crystal, space group, system, expt., functional, computed bandgap [eV]
Hf₃Pd₂In₃(10-10) surface, "P-62m, #189", film 6.4 angstroms in thickness, -, AM05, 0.00
beta2-Na₂ThF₆(10-10) surface, -, film 10.4 angstroms in thickness, -, HISS, 9.59
CdGaNO, "Pca2₁, #29", -, -, SOGGA, 0.52
ordered Al₃Te₂.₅Se₁.₅, "Pm, #6", -, -, rev-vdW-DF2, 0.00
Co₂Si(110) surface, "Pnma, #62", film 4.4 angstroms in thickness, "bulk Co2Si (Pnma): band gap 0 eV (metallic, no gap)", PBEsol+DMFT, 0.00
BaCdO₂(001) surface, "Pnma, #62", film 11.9 angstroms in thickness, -, HSE03, 2.43
GdGa₂(11-20) surface, "P6/mmm, #191", film 6.3 angstroms in thickness, -, HSE06, 0.00
KTlAu₂I₄, "I222, #23", -, -, HSE06, 3.54
Ir₄InSe₈, "F-43m, #216", -, -, GGA-PBEsol, 0.00
Rh₂Ni₃, -, "thin (001)-oriented layer, ~13 Å slab cut parallel to {110} of the cubic parent structure, with Pt occupying the outermost Ni sites", -, r²SCAN, 0.00
PdAuBi₄(010) surface, "P2₁/c, #14", film 13.6 angstroms in thickness, -, r²SCAN+SOC, 0.00
Hf₂MnRh(110) surface, "Fm-3m, #225", film 11.2 angstroms in thickness, -, HSE06, 0.00
Ca₂Ni(001) surface, "Cmcm, #63", film 6.0 angstroms in thickness, -, HSE06, 0.00
La₅Ag₄(010) surface, "C2/m, #12", film 8.0 angstroms in thickness, -, r²SCAN+D3(BJ)+SOC, 0.00
KEuPdO₃(100) surface, "C2/m, #12", film 12.6 angstroms in thickness, -, HISS, 3.07
AgBr₃, "R-3m, #166", -, -, HSE06, 1.56